Calculated properties

r²SCAN+rVV10 gives Ba₂(NO₃)(OH)₃ (P-62m, no. 189) a lowest zone-center optical phonon frequency of -12 cm-1 and a wavenumber of the highest vibrational mode at the Brillouin zone center with TO–LO splitting of 3765 cm-1.